DFT results

| Formula | Symmetry | Theory | Free-carrier plasma energy without interband screening [eV] | Minimum unscreened ħω_p over polarizations [eV] | Energy of the lowest-lying plasmon [eV] | Plasmonic quality factor −ε1/ε2 at 633 nm | Total solar absorptance of an opaque surface [%] | Daylight transmission at 10 nm thickness [%] |
|---|---|---|---|---|---|---|---|---|
| AlFe3 | P4/mmm, no. 123 | DFT (r2SCAN) | 5.18 | 4.79 | 17.29 | 0.02 | 38 | 24 |